First-principles data

We ran r2SCAN ΔSCF on r2SCAN+rVV10 geometries on a C atom (in CH3O3S; bonded to 3 H and S) of reacted MeSO3H (split into CH3O3S (on Mo) and H (on O)) on Mo(110) with half a monolayer of O adsorbed at three-fold hollows in a (2×1) pattern (0.89 nm⁻² coverage) (remark: not checked against measurements; other products may be lower) and found that its initial-state part of the C 1s shift (relative to C bonded to 3 H and S in gaseous MeSO3H, after adding the adsorbate-free surface's work function) is 0.95 eV.